DFT results

Mg2TiSn3O10 (Cm), +2.25% biaxial strain in the (001) plane; rigid-ion Morse (force field); energy relative to the unstrained cell: 12.62 meV/atom; mean in-plane stress, positive in tension: 6.818 GPa
ordered ReSSe<sub>0.5</sub>Te<sub>0.5</sub> (No. 156); hybrid DFT (HSE06); computed band gap: 0.00 eV